With r²SCAN on HSE06 geometries, we obtain for the Nb_Mg defect in magnesium monoxide (charge +2, spin 1/2, about D4h symmetry) a net spin on all the Mg atoms of 0.02 electrons, a net spin on all the Nb atoms of 0.75 electrons and a net spin on all the O atoms of 0.23 electrons.